| Compound | Theory | Distance to the nearest Ni atom (at its lowest site) [Å] | Height above the clean surface's outermost atom (at its lowest site) [Å] | Bader charge (at its lowest site) [e] | Magnitude of its Hirshfeld spin moment (at its lowest site) [μB] |
|---|---|---|---|---|---|
| a single Ta adatom on bare NiAl(110) | r2SCAN+rVV10 | 2.30 | 1.49 | -0.22 | 0.00 |
| Co/Ni(100) (single adatom) | RPBE | 2.32 | 1.50 | 0.13 | 2.17 |